Computed values

When Na<sub>4</sub>HgAs<sub>2</sub> (R-3m) (in the Na<sub>4</sub>HgP<sub>2</sub> lattice) is calculated with r²SCAN, the mean distance to the closest neighbouring atom is 2.716 Å and the mean first-shell distance ⟨R⟩ for the As site is 2.456 Å.